{"compound": "cubic ordered Sr₂Zr₀.₇₅Ti₀.₂₅GeO₆", "space_group": "No. 221", "system": "(210) surface plane", "method": "DFT (r2SCAN)", "surface energy [J/m^2]": 1.5}